Computed values

GFN1-xTB (tight binding) gives trigonal Sn6S [P-31c] ((0001) in-plane biaxial strain of +0.5%) an energy relative to the unstrained cell of 0.945 meV/atom and a mean in-plane stress, positive in tension of 1.300 GPa.
r2SCAN predicts that a nanosheet of niobium disulfide (fixed NbSe2 cell) has a work function of 6.29 eV.